| formula | system | method | remark | 0/-1 trap level above the valence band edge of 4H-SiC [eV] | E_C − ε(0/-1) of 4H-SiC [eV] | thermodynamic transition level ε(0/-1) relative to the valence band maximum of amorphous SiO2 [eV] | E_C − E_t (0/-1, a-SiO2) [eV] |
|---|---|---|---|---|---|---|---|
| C substituting for Si close to the interface of SiO2 with the polar 4H-SiC surfaces | 1.3 Å into the amorphous SiO2 from interface 2, the C face, (000-1), of 4H-SiC against SiO2, at a site bonded to 4 O | HSE06 | one site in one model; a metastable level; involves a charge that breaks a bond of the interface's own; this method missed its lab check | 2.64 | 0.49 | 4.94 | 2.54 |